Calculated properties

Pb3STe2 [I4/mmm], -1.2% uniaxial strain along [001]; PBEsol; average volume per atom: 30.6 Å3/atom